First-principles data

## C₈H₁₄O₄ in P1, triclinic, (010)-plane biaxial strain: -0.5%
HSE06+BSE results
exciton binding energy (lowest direct state): 4.062 eV
lowest dipole-allowed exciton energy: 5.935 eV
BSE refractive index at 589 nm: 1.651